orthorhombic Rb<sub>2</sub>Lu<sub>2</sub>Ti<sub>3</sub>O<sub>10</sub> in Pbca; DFT (r2SCAN); G 52 GPa; elastic modulus (E) 131 GPa
trigonal RhPt<sub>5</sub> in P-3m1; DFT (r2SCAN); G 65 GPa; elastic modulus (E) 180 GPa